Calculated properties

r2SCAN shifted to the HSE06 gap gives CuZn2TeO6 (P21/c) a n_∞ of 2.02, a high-frequency dielectric constant ε_∞ of 4.09, an index of refraction n for 589 nm light of 2.08, a long-wavelength birefringence of 0.115, an optical birefringence at 589 nm of 0.150 and an Abbe number (ν_d) of 23.